First-principles data

LiGaSi2O6 (space group C2/c); DFT-r2SCAN; Vzz(Li): -0.095 ×10²¹ V/m²; (Vxx − Vyy)/Vzz at the Li site: 0.33; magnitude of the Li quadrupole coupling constant: 0.092 MHz; position of the highest-frequency peak in the lithium NQR spectrum: 0.047 MHz; Vzz(Ga): -1.57 ×10²¹ V/m²; (Vxx − Vyy)/Vzz at the Ga site: 0.40
CaFe2O2(PO4)2 (space group Fddd); r2SCAN+U; Vzz(P): 1.19 ×10²¹ V/m²; (Vxx − Vyy)/Vzz at the P site: 0.22